Task: estimate the vdW-DF2 result for tetragonal SnZn2Pd4Ge (P4/mmm, tetragonal).
Answer: electronic density of states near the Fermi level (within about 0.4 eV) 0.360 states/eV per atom

Task: estimate the GGA-PBEsol result for tetragonal W2Ta (I4/mmm, tetragonal).
Answer: electronic density of states near the Fermi level (within about 0.4 eV) 0.417 states/eV per atom

Q: What does r²SCAN give for IrCu2Al4 (Cmmm)?
A: The electronic density of states near the Fermi level (within about 0.4 eV) is 0.210 states/eV per atom.

Task: estimate the GGA-PBEsol result for a Zn_In center (site 1 of 5) in monoclinic In9Cu11 (P2/m, monoclinic) (1 of 18 replaced).
Answer: electronic density of states near the Fermi level (within about 0.4 eV) 0.255 states/eV per atom

Q: What does WC give for TaNbRu4Co2 (Pmm2)?
A: The electronic density of states near the Fermi level (within about 0.4 eV) is 1.138 states/eV per atom.

Q: What does HSE give for a neutral Ir-on-Au antisite in V6IrAu (Pm-3) (32-atom cell)?
A: The electronic density of states near the Fermi level (within about 0.4 eV) is 0.686 states/eV per atom.

Q: What does GGA-PBEsol give for a Co_Au center in cubic AuPt3 (Pm-3m, cubic) (1 of 8 replaced)?
A: The electronic density of states near the Fermi level (within about 0.4 eV) is 1.101 states/eV per atom, the spin polarisation near the Fermi level is -11.77 %, the total spin moment per cell is 3.371 μ_B and the largest atomic spin magnetic moment is 2.113 μ_B.

Task: estimate the r2SCAN+SOC result for a neutral V_Si center (next to 1 C) in monoclinic GeSiC (Cm, monoclinic) (36-atom simulation cell).
Answer: electronic density of states near the Fermi level (within about 0.4 eV) 0.155 states/eV per atom

Task: estimate the GGA-PBEsol result for Mn substituting for Ni (11-fold site) in Ni2Ge (P63/mmc) (1 in 24).
Answer: electronic density of states near the Fermi level (within about 0.4 eV) 0.597 states/eV per atom, spin polarisation near the Fermi level -0.64 %, total spin moment per cell 1.21 μ_B and largest atomic spin magnetic moment 1.474 μ_B

Task: estimate the r²SCAN result for Ir2MgAl (P4/mmm).
Answer: electronic density of states near the Fermi level (within about 0.4 eV) 0.328 states/eV per atom, modulus of rigidity (Hill average) 121.0 GPa, polycrystalline Young's modulus (Hill) 303.5 GPa, single-crystal elastic constant C11 373.9 GPa, single-crystal elastic constant C12 110.2 GPa and single-crystal elastic constant C13 133.4 GPa

Task: estimate the r2SCAN+D4 result for a Si_In center in B1 indium monophosphide (1 of 16 replaced).
Answer: electronic density of states near the Fermi level (within about 0.4 eV) 0.434 states/eV per atom

Q: What does r2SCAN+SOC give for tetragonal InPtRh2 (P4/mmm, tetragonal)?
A: The electronic density of states near the Fermi level (within about 0.4 eV) is 0.844 states/eV per atom.